Within transition-state theory on r²SCAN+rVV10, the reaction O-H* + Ru(EtCp)2 → O-Ru(EtCp)* + EtCpH (Ru(EtCp)2 = bis(ethylcyclopentadienyl)ruthenium) at a full inhibitor layer of acetylacetone (enol) (bound by Hacac + OH* → C5H7O2* + H2O; 3.3 per nm²) on amorphous HfO$_{2}$ with 6.7 OH per 100 Å² of surface (1.19 nm² cell, gas at 10 Pa) (remark: not checked against measurements; a surface atom is drawn up, over an unknown barrier; one patch of a glass that a learned potential made; with estimated vibrations) is found to have an E$_{A}$ (Arrhenius) for volatile product desorption at 250 °C of 0.77 eV, a log10 A (s⁻¹) for desorption of the gaseous product at 250 °C of 18.7 and a base-10 logarithm of the product desorption rate constant in s⁻¹ at 250 °C of 11.3. An O atom (bonded to 2 In, 1 Ga and 1 Zn; 3.38 Å from the defect) at an O vacancy holding one H (charge +1; as H on metal; the missing O was bonded to 1 Ga and 2 Zn; nearest metals Ga at 1.6 Å, Zn at 2.0 Å, Zn at 2.1 Å, Zn at 3.4 Å and Ga at 3.6 Å) in low-density non-crystalline InGaZnO$_{4}$ (mass density 5.24 g/cm³) was studied in LAK on r²SCAN geometries (remark: such values missed their lab check; a learned potential made the glass; the sign means little, as η is near 1), where its electric quadrupole coupling constant C_Q of the O-17 nucleus equals -1.87 MHz. Mo(PF$_{3}$)$_{3}$/Mo(110) was studied in RPBE//rev-vdW-DF2 (remark: the same calculation in rev-vdW-DF2 missed its lab check), where its energy of formation from Mo(s), HF(g), PH$_{3}$(g) and H$_{2}$(g) equals -4.38 eV. Nb on the C site in β-SiC was studied in DD-RSH-CAM, where its minimum Nb–Si interatomic distance in charge state 0 equals 2.28 Å and its Nb dopant offset from the lattice site at q = 0 equals 1.05 Å. Sc on the Ga site next to a Ga vacancy in GaN (net spin 2 μB at charge -1 and 1 μB at charge -2) was studied in HISS (remark: from an extrapolated curve; such barriers missed their lab check, and real ones can be far lower), where its classical electron trapping barrier from configuration-coordinate potential energy curves, defect charge -1 before capture equals 0.40 eV and its ΔE$_{b}$ for hole capture, q = -2 (classical, from potential energy curves along the configuration coordinate) equals 0.96 eV. splitting of chemisorbed CH$_{3}$CCHCCH$_{3}$ into adsorbed CH$_{3}$CCHCCH$_{2}$ and a hydrogen adatom on Al-terminated RuAl(100) was studied in r²SCAN+rVV10//rev-vdW-DF2 (remark: not checked against measurements), where its energy of reaction with all species adsorbed separately equals 0.51 eV. Li on the Zn site next to a Zn vacancy in ZnO (in its lowest form at each charge) was studied in HSE (remark: not checked against measurements), where its ΔE$_{form}$ at ε$_{vol}$ = -1.5% (hydrostatic), q = -2, E$_{F}$ at VBM equals -11 meV, its ΔE$_{form}$ at ε$_{vol}$ = +1.5% (hydrostatic), q = -2, E$_{F}$ at VBM equals -15 meV, its ΔE$_{form}$ (-2% biaxial strain, (001) plane, q = -2, E$_{F}$ at VBM) equals -70 meV, its ΔE$_{form}$ (+2% biaxial strain, (001) plane, q = -2, E$_{F}$ at VBM) equals -58 meV, its strain-induced shift in formation energy for the lowest-energy defect orientation, uniaxial stress along [100], -1% strain, q = -2, E$_{F}$ = E$_{VBM}$ equals -44 meV and its strain-induced shift in formation energy for the lowest-energy defect orientation, uniaxial stress along [100], +1% strain, q = -2, E$_{F}$ = E$_{VBM}$ equals -38 meV. An O atom (bonded to 3 In; 3.78 Å from the defect) at an O vacancy (charge +2; the missing O was bonded to 3 In; nearest metals In at 2.4 Å, In at 2.6 Å, In at 2.9 Å, In at 2.9 Å and Zn at 3.2 Å) in amorphous 10:1:1 indium-gallium-zinc oxide was studied in HSE06 on r²SCAN geometries (remark: such values missed their lab check; a learned potential made the glass), where its electric quadrupole coupling constant C_Q of the O-17 nucleus equals 5.50 MHz. An O atom (bonded to 1 In, 1 Ga and 1 Zn; 3.21 Å from the defect) (the lower in coupling of 2 such) at an O vacancy (charge +2; the missing O was bonded to 2 Ga and 1 Zn; nearest metals Ga at 2.3 Å, Zn at 2.7 Å, Ga at 3.2 Å, Ga at 3.4 Å and Zn at 3.5 Å) in amorphous 1:3:2 indium-gallium-zinc oxide was studied in r²SCAN (remark: such values missed their lab check; a learned potential made the glass), where its electric quadrupole coupling constant C_Q of the O-17 nucleus equals 4.20 MHz and its electric field gradient asymmetry parameter equals 0.50. Within PBE0-D3(BJ)//ωB97X-D3(BJ), the gas-phase ligand-exchange reaction Al(CH$_{3}$)$_{2}$Cl + SiH$_{2}$Cl$_{2}$ → AlH(CH$_{3}$)Cl + SiHCl$_{2}$CH$_{3}$ (remark: not checked against measurements) is found to have a Δ‡H at 298 K (singlet PES, referenced to separated reactants) of 62.8 kJ mol⁻¹. Within ωB97M-V/SMD//B3LYP-D4 with no outer waters, the aqueous conversion of [Al(C2H6O2)(H2O)5]³⁺ (octahedral, singlet, ligand bound by 1 alcohol OH, protonated at alcohol O and coordinated alcohol O) to [Al(C2H6O2)(H2O)4]³⁺ (octahedral, singlet, ligand bound by 2 alcohol OH, protonated at coordinated alcohol O ×2) (balanced by liquid water; ligand, in any protonation state: ethylene glycol) (remark: not checked against measurements) is found to have a standard Gibbs free energy change at 25 °C of 6.9 kJ mol⁻¹. the intermediate in the aqueous cleavage of the In-Sb bond of In(OH)2(H2O)-SbH2 (a cluster model of InSb) by acid hydrolysis with H3O⁺ (3 further explicit waters, etchant at 1 mol/L, hydrolysis; at this point: with the bond whole and no new group other than water on the metal) was studied in B3LYP-D4/C-PCM, where its In(central)–Sb(leaving) bond length equals 2.822 Å. the appearance of Br⁺ from gaseous GaOBr under electron impact (co-products: GaO + 2 e⁻) was studied in PBE0-D3(BJ)//ωB97X-D3(BJ) (remark: not checked against measurements), where its thermochemical threshold at 0 K equals 14.87 eV. Within B2GP-PLYP-D3(BJ)//ωB97X-D3(BJ), the gas-phase dissociative ionization e⁻ + ZnMe2(SMe2) → ZnMe(SMe2)⁺ + CH3 + 2 e⁻ (remark: not checked against measurements) is found to have a thermochemical threshold at 0 K of 8.02 eV. Within binary-encounter-Bethe (BEB) theory on Hartree-Fock orbitals with an ωB97M-V threshold, gaseous nPrNH2 (name: propylamine) (remark: not checked against measurements) is found to have an electron energy at the ionization cross section maximum of 77 eV. Within transition-state theory on r²SCAN+rVV10, the reaction EtSH → SEt* + H* (by S-H scission, opening one of the surface's Si-N bonds; EtSH = ethanethiol) on amorphous Si3N4 with 4.3 NH2 and 4.3 NH per nm² (1.16 nm² cell, gas at 10 Pa) (remark: this method missed its lab check on sticking probabilities; its edge-sharing tetrahedra may be unusually reactive; one patch of a glass that a learned potential made; the product can fall back, so it assumes a further step that takes 1 s; the slab has a lower form; with estimated vibrations) is found to have a log10 of the site-normalised net rate (s⁻¹) at 150 °C, parallel reactions not considered of -8.4, a log10 of the site-normalised net rate (s⁻¹) at 250 °C, parallel reactions not considered of -9.4, a log10 of the site-normalised net rate (s⁻¹) at 350 °C, parallel reactions not considered of -10.1 and a log10 of the site-normalised net rate (s⁻¹) at 450 °C, parallel reactions not considered of -10.6. Sc on the La site in A-type La$_{2}$O$_{3}$ (in its lowest form at each charge) was studied in HSE (remark: the supercell may bias an open shell's anisotropy; unreliable, as a carrier is only weakly bound; not checked against measurements), where its defect level E(0/-1) − E$_{v}$, hydrostatic strain with ΔV/V₀ = -1.5% equals 4.941 eV, its defect level E(0/-1) − E$_{v}$, hydrostatic strain with ΔV/V₀ = +1.5% equals 4.896 eV, its (0/-1) charge transition level above the VBM at -2% biaxial strain in the (001) plane equals 5.009 eV, its (0/-1) charge transition level above the VBM at +2% biaxial strain in the (001) plane equals 4.727 eV, its defect level E(0/-1) − E$_{v}$ in the most stable orientation, uniaxially stressed along [100] to -1% strain equals 4.891 eV and its defect level E(0/-1) − E$_{v}$ in the most stable orientation, uniaxially stressed along [100] to +1% strain equals 4.880 eV. Within r²SCAN+rVV10, the reaction Si-O + H2O → Si-OH + H-O of one molecule with one Si-O bond in HfSiO$_{4}$ (amorphous) (at one 1.68 Å bond picked for a low product, with the attacked Si bonded to 4 O, and the leaving O to 2 Si at an angle of 130° to the bond, with the molecule beside it, before it reacts) (remark: a learned potential made the glass; other bonds change too) is found to have a Si(attacked)–O(leaving) distance of 1.69 Å, an interatomic distance from the attacked Si center to the O of the reacting molecule of 3.12 Å, a d(O_molecule–H_transferred) of 0.97 Å and an O(leaving)–H(transferred) distance of 2.43 Å. gaseous Cu(acac)2 (name: bis(acetylacetonato)copper) was studied in ωB97M-V//ωB97X-D3(BJ) (remark: not checked against measurements), where its vertical ionization potential equals 8.27 eV, its vertical EA equals 0.30 eV, its adiabatic electron affinity (EA_a) equals 1.28 eV and its VDE (anion) equals 2.45 eV. an isolated neutral Ar–Cs atom pair (lowest electronic state found, relative to the separate atoms) was studied in scalar-relativistic ωB97M-V (remark: not checked against measurements), where its interatomic potential energy U(r) at r = 0.6 Å equals 1006.4 eV, its interatomic potential energy U(r) at r = 0.7 Å equals 612.9 eV, its interatomic potential energy U(r) at r = 0.8 Å equals 401.5 eV, its interatomic potential energy U(r) at r = 0.9 Å equals 274.3 eV, its interatomic potential energy U(r) at r = 1 Å equals 192.5 eV and its interatomic potential energy U(r) at r = 1.1 Å equals 136.4 eV. CHCHCHCHC on (010)-oriented NiSi with a mixed Ni/Si terminating layer (crystal axes chosen so that b < a < c) was studied in rev-vdW-DF2 (remark: the surface itself rearranges), where its d$_{min}$(C–Si), adsorbate C to surface Si equals 1.86 Å, its d$_{min}$(C–Ni), adsorbate C to surface Ni equals 2.05 Å, its r$_{max}$(C–C), adsorbate-internal bonds equals 1.43 Å and its longest carbon-hydrogen bond length in the adsorbate equals 1.10 Å. Within r²SCAN+rVV10, Ca-doped m-HfO$_{2}$ (P21/c), 6.25 cat% Ca, with 3.12% compensating O vacancies (clamped to the polar phase's (001) plane at 0% biaxial strain, in its own lowest orientation, one quasi-random Hf30Ca2O62 cell) (remark: not checked against measurements) is found to have a mean static dielectric constant at fixed strain of 16.8, an out-of-plane static dielectric constant (constant strain, long axis parallel to the film normal, twofold axis perpendicular to it) of 14.7, a mean high-frequency relative permittivity of 4.48, a lowest eigenvalue of the clamped static dielectric tensor of 14.3, an intermediate principal clamped static permittivity ε^S of 17.8 and a highest principal component of the static clamped-strain permittivity of 18.3. Within PBE0-D3(BJ)/SMD//B3LYP-D4, the aqueous cleavage of the Al-N bond of Al(OH)2(H2O)-NHAl(OH)2(H2O) (a cluster model of AlN) by H2PO4⁻ (3 further explicit waters, etchant at 1 mol/L, a path on which the metal first binds the new group) (remark: this method missed its lab check; includes the metal's uptake of water; the metal may hold too few waters; forms with a further bridge, which can be much lower, were left out) is found to have a Gibbs free energy of association of the separated reactants into the reactant complex at 25 °C of -30.9 kJ mol⁻¹, a first transition-state free energy referenced to the reactants at infinite separation (aluminum–oxygen bond formation, 25 °C) of 0.7 kJ mol⁻¹, a Gibbs energy with respect to the infinitely separated reactants of the intermediate with the bond intact and a new group other than water coordinated to the metal at 25 °C of -43.6 kJ mol⁻¹, a Gibbs energy of the Al–N cleavage transition state (TS2) at 25 °C measured from the reactants at infinite separation of -0.2 kJ mol⁻¹ and a product-complex free energy at 25 °C, referenced to the free reactants of -84.0 kJ mol⁻¹. Within r²SCAN, an O atom (neighbours Zn at 1.85 Å (which has 4 O), In at 2.09 Å (5 O), In at 2.19 Å (4 O), Zn at 2.42 Å (4 O); 2.55 Å from the defect) at an O vacancy holding one H (charge +1; as H on metal; the missing O was bonded to 2 In and 1 Zn; nearest metals In at 1.9 Å, In at 2.2 Å, Zn at 3.0 Å, Ga at 3.2 Å and In at 3.7 Å) in amorphous 3:1:1 indium-gallium-zinc oxide (remark: such values missed their lab check; a learned potential made the glass; includes a lasting rearrangement of the glass) is found to have an electric quadrupole coupling constant C_Q of the O-17 nucleus of 4.06 MHz and an electric field gradient asymmetry parameter of 0.76. SiFI* -> SiI* + F* on RhSi(011) with the MnP structure, Si-terminated, in the b < a < c setting was studied in r²SCAN+rVV10//rev-vdW-DF2 (remark: the same calculation in rev-vdW-DF2 missed its lab check), where its activation barrier relative to the adsorbed reactant equals 0.61 eV. Within scalar-relativistic r²SCAN, an isolated neutral N–K atom pair (lowest electronic state found) is found to have an energy of the next electron configuration found above the lowest at 1.8 Å separation of 0.89 eV, an energy of the next electron configuration found above the lowest at 2 Å separation of 0.61 eV and an energy of the next electron configuration found above the lowest at 2.2 Å separation of 0.24 eV. The reaction C3H9Si* + H2 → C3H10Si + H* at a full inhibitor layer of (dimethylamino)trimethylsilane (bound by SiMe3(NMe2) + H* → SiC3H9* + C2H7N; 3.9 per nm²) on amorphous Ta$_{2}$O$_{5}$ with 4.7 OH per 100 Å² of surface (1.27 nm² cell, gas at 10 Pa) was studied in transition-state theory on optB88-vdW//r²SCAN+rVV10 (remark: r2SCAN+rVV10 missed its lab check on layers' densities and losses; one patch of a glass that a learned potential made; the loss may only thin the layer; the slab has a lower form; with estimated vibrations), where its log10 of the site-normalised net rate (s⁻¹) at 150 °C, parallel reactions not considered equals -25.9, its log10 of the site-normalised net rate (s⁻¹) at 250 °C, parallel reactions not considered equals -20.5, its log10 of the site-normalised net rate (s⁻¹) at 350 °C, parallel reactions not considered equals -16.8 and its log10 of the site-normalised net rate (s⁻¹) at 450 °C, parallel reactions not considered equals -14.1. the (11-20) twin boundary in WC-type MoP was studied in PBEsol + Landauer transport (remark: the same calculation in r2SCAN missed its lab check on pure metals' clean boundaries), where its specific resistance (resistance × area) equals 5.82 fΩ m², its average reflection probability R equals 78.3 % and its G/A (Landauer) equals 0.1346 ×10¹⁵ S/m². The reaction C4H10O3P* + H2 → BuPO3H2 + H* at a full inhibitor layer of butylphosphonic acid (bound by BuPO3H2 + OH* → PC4H10O3* + H2O; 4.5 per nm²) on hydroxylated monoclinic ZrO2(-111), with 4.5 bridging OH per nm² (1.33 nm² cell) was studied in r²SCAN+rVV10 (remark: this method missed its lab check on layers' densities and losses; other bonds change too; the reference surface relaxed to a lower form), where its adsorbed-product state energy with respect to the isolated reactants equals 2.71 eV, its net reaction energy with reactants and products at infinite separation equals 3.40 eV and its gaseous product desorption energy equals 0.69 eV. the aqueous oxidation of the Si-H bond of Si(OH)-H on an edge of a ten-atom cage cut from silicon and capped with H, as on a (100) face (a cluster model of silicon) by H2O2 (3 further explicit waters, etchant at 1 mol/L, multistep oxidation) was studied in ωB97M-V/C-PCM//B3LYP-D4 (remark: this method missed its lab check; the change with temperature is unreliable), where its log10 of the reaction rate per bond in 1/s from the Eyring equation at 80 °C with 1 M etchant equals -7.7. O-deficient site (V_O) with added N close to the a-SiO$_{2}$/a-InGaZnO$_{4}$ interface (3.3 Å into the amorphous InGaZnO4 from interface 1) was studied in HISS (remark: one site in one model; a metastable level in HSE06; the glass itself may hold the carrier; includes a wider rearrangement of the stack; its depth differs with its charge; the same calculation in HSE06 missed its lab check), where its ε(+1/0) − E$_{VBM}$, a-InGaZnO$_{4}$ equals 3.03 eV. F on O's site next to a vacancy of O in alpha-quartz SiO2 (space group P3221) (charge 0, spin 1/2, about C1 symmetry, nucleus: O with 2 Si at 1.62 to 1.65 Å, 1.65 Å from the atom with the most spin, the higher in isotropic coupling's size of 2 such) was studied in DD-PBE0 on HSE06 geometries, where its Fermi contact hyperfine coupling a$_{iso}$ of ¹⁷O equals -14.1 MHz, its ¹⁷O axial hyperfine parameter b with A∥ = a + 2b equals -9.32 MHz, its ¹⁷O quadrupolar coupling constant C$_{Q}$ equals -5.43 MHz and its ∫(ρ↑ − ρ↓) dV over the atom's Voronoi cell equals 0.053 electrons.